First-principles data

When the (010) surface of MgPb2SSe2 in Imm2 (5.9 Å film) is calculated with HSE06, the mean NN distance is 2.682 angstrom, the vertical distance between the film's topmost and bottommost nuclei is 3.777 angstrom and the separation of the closest pair of atoms is 2.606 angstrom.
When the (100) surface of VRuAg$_{2}$ in P4/nmm (8.8 Å film) is calculated with r2SCAN, the mean NN distance is 2.586 angstrom, the vertical distance between the film's topmost and bottommost nuclei is 7.647 angstrom and the separation of the closest pair of atoms is 2.266 angstrom.
We ran r2SCAN on the (10-10) surface of Ca3Au2AgIn3 in P-62m (13.7 Å film) and found that its mean NN distance is 2.930 angstrom, its vertical distance between the film's topmost and bottommost nuclei is 12.19 angstrom and its separation of the closest pair of atoms is 2.851 angstrom.
We ran r2SCAN on the (11$\bar{2}$0) surface of In$_{2}$Al$_{2}$N$_{3}$P in P3m1 (8.5 Å film) and found that its mean NN distance is 2.009 angstrom, its vertical distance between the film's topmost and bottommost nuclei is 8.802 angstrom and its separation of the closest pair of atoms is 1.767 angstrom.